Calculated properties

[PBEsol] Pb7S5Se2 [C2/m], +1.5% biaxial strain in the (001) plane (remark: doubtful: the gap is so narrow that the bands may be crossed or inverted): calculated energy gap = 0.1 eV
[PBEsol] tetragonal Ni4Ir5 [I4/mmm], in the unit cell of Co5Ni4: mean density of states in a window of roughly ±0.2 eV centred on EF = 1.298 states/eV per atom
[vdW-DF2] tetragonal InTi2Ge [P4/mmm]: mean density of states in a window of roughly ±0.2 eV centred on EF = 0.621 states/eV per atom, mean magnitude of the group velocity on the Fermi surface = 3.368 10⁵ m/s, single-crystal elastic constant C11 = 147.7 GPa, single-crystal elastic constant C12 = 52.48 GPa, single-crystal elastic constant C13 = 57.32 GPa, single-crystal elastic constant C33 = 147.6 GPa
[HSE06] hexagonal Ni7Ta [P-6m2]: V/N = 11 Å³ per atom
[HSE06] cubic CdAg7 [Fm-3m]: calculated energy gap = 0.0 eV
[r2SCAN] monoclinic MoCrCaO6 [Cm]: magnetic moment per atom = 0.2 μB/atom
[r2SCAN+rVV10] orthorhombic AlGa3NAs3 [Pmm2]: calculated energy gap = 0.3 eV
[PBEsol] changchengite (BiIrS), -3.6% axial strain in the [001] direction: calculated smallest direct gap = 0.969 eV
[r2SCAN+rVV10] tetragonal Cu3AgRh2 [P4/mmm]: mean density of states in a window of roughly ±0.2 eV centred on EF = 0.800 states/eV per atom, spin polarization around the Fermi energy = -46.32 %, highest spin moment of any atom = 0.723 μB
[MACE-MPA-0 (machine-learned potential)] trigonal LuBaP2O8 [P-3m1]: Hill shear modulus = 26.65 GPa, Young's modulus (Voigt–Reuss–Hill average) = 70.26 GPa, single-crystal elastic constant C11 = 111.0 GPa, single-crystal elastic constant C12 = 53.92 GPa, single-crystal elastic constant C13 = 38.61 GPa, single-crystal elastic constant C33 = 98.54 GPa
[PBEsol] tetragonal Cu2SrBaSe2F2 [P4mm]: density = 6.104 g/cm³, mean NN distance = 2.497 Å, a = 4.095 Å, lattice constant c = 8.892 Å, ⟨d⟩ from the Sr site to its 4 NNs = 2.467 Å
[vdW-DF3-opt1] tetragonal Zr3Sb4 [I4/mmm]: mean density of states in a window of roughly ±0.2 eV centred on EF = 0.508 states/eV per atom
[PBEsol] monoclinic Pd3Ag5 [P2/m]: mean density of states in a window of roughly ±0.2 eV centred on EF = 0.391 states/eV per atom, Hill shear modulus = 46.74 GPa, Young's modulus (Voigt–Reuss–Hill average) = 126.8 GPa, ν_VRH = 0.356, longitudinal wave speed cL in a polycrystal = 4.304 km s⁻¹, shear sound speed (polycrystalline) = 2.033 km s⁻¹
[r2SCAN] orthorhombic CrV2TiN4 [Imma], Imma-type order, 62% pairs of dissimilar atoms (remark: doubtful: it includes the strain energy of another functional's geometry): total-energy difference E − E(ordered P2/m) = 49.91 meV/atom
[rSCAN] orthorhombic ordered MgSe0.5S0.5 [Pmc2_1]: photon energy at which the absorption coefficient reaches 10 μm⁻¹ = 4.882 eV, spectral reflectance at 589 nm = 13.32 %, optical constant n at 589 nm = 2.149, imaginary part of the refractive index at 589 nm = 0.000, optical constant n at 193 nm = 2.534, imaginary part of the refractive index at 193 nm = 1.772
[PBEsol] rhombohedral Al4Ga3P6N [R3m]: V/N = 19 Å³ per atom
[PET-OMat-S (machine-learned potential)] La3Ru2Sn3 [C2/m]: Hill shear modulus = 33.56 GPa, Young's modulus (Voigt–Reuss–Hill average) = 86.15 GPa, ν_VRH = 0.284, longitudinal wave speed cL in a polycrystal = 3.802 km s⁻¹, shear sound speed (polycrystalline) = 2.090 km s⁻¹, Debye temperature from elastic wave velocities = 233.1 K
[r2SCAN] orthorhombic Zn2BeMgSe4 [Aem2]: effective mass of electrons = 0.18 mₑ
[PET-OMat-S (machine-learned potential)] cubic SrB6 (strontium hexaboride) [Pm-3m]: V/N = 11 Å³ per atom
[r2SCAN] triclinic Al4SrBaO8 [P1] (remark: doubtful): directionally averaged hole effective mass (harmonic mean) = 9.266 mₑ
[HSE06] Hf5Al2N3 [R-3m]: formation enthalpy = -1.3 eV atom⁻¹
[GW (G0W0@r2SCAN)] monoclinic ordered GeSe0.75Te0.25 [Pm], -1.6% axial strain in the [010] direction: calculated smallest direct gap = 1.237 eV
[EV93] triclinic C8H6Br4 [P-1]: effective mass of electrons = 3.34 mₑ
[MVS] trigonal Ni5Co2Fe3 [P3m1]: magnetic moment per atom = 1.5 μB/atom